Simulation summary

SevenNet-0 (machine-learned potential) run on Cu5Ge (space group Cmmm, no. 65), at the lattice parameters of Cu5Si (remark: without LO-TO splitting) finished: highest zone-center phonon frequency = 227 cm-1
GGA-PBEsol run on PbAlBHfSe6 (space group R3, no. 146) finished: elastic Debye temperature = 176.5 K
MACE-MPA-0 (machine-learned potential) run on HfZrMn2Fe2P4 (space group C222) finished: shear modulus (Hill average) = 82.47 GPa, Young's modulus (Hill average) = 212.7 GPa, highest zone-centre vibration of the computed cell = 375.4 cm⁻¹, energy of mixing from ZrMnFeP2 and HfMnFeP2 in the I-4m2 structure = 1.042 meV/atom, Poisson's ratio (Hill average) = 0.290, longitudinal speed of sound in a polycrystal = 5.903 km/s
HSE run on YRuIr (space group Imma, no. 74), +3% biaxial strain parallel to (001), zero out-of-plane strain finished: density of states within about 0.2 eV of the Fermi level = 0.701 states/eV per atom, energy relative to the unstrained cell = 39.26 meV/atom, mean in-plane stress, positive in tension = 11.14 GPa